r²SCAN gives MnBiS$_{2}$ [C2/m] (remark: doubtful) a bulk elastic modulus of 68 GPa.
r²SCAN gives Rb$_{2}$Te$_{5}$(110) surface [C2/m] (20.2 Å film) a calculated band gap of 0.9 eV.
vdW-DF gives NbMo$_{5}$PtAg [Pmm2] a mean density of states in a window of roughly ±0.4 eV centred on E$_{F}$ of 1.011 states/eV per atom.
PBEsol gives ZrTi$_{2}$N$_{3}$ [C2/m] an E$_{f}$ of -1.9 eV atom⁻¹.
HISS predicts that Ti7NbN8 [R-3m] has a mean density of states in a window of roughly ±0.4 eV centred on E$_{F}$ of 0.315 states/eV per atom.
N12 predicts that Fr$_{3}$Ag$_{3}$Sb$_{2}$ [R$\bar{3}$m] has a calculated band gap of 1.2 eV.
r²SCAN gives a neutral K vacancy in KGdTe2 [R-3m] (28-atom cell) (remark: doubtful) a total magnetization of the cell of 48.83 μB and a largest local magnetic moment (spin contribution) of 6.787 μB.
EAM (force field) predicts that TaWCo$_{4}$(10$\bar{1}$0) surface [P$\bar{3}$m1] (8.1 Å film) has a specific surface energy of 2.5 J/m2.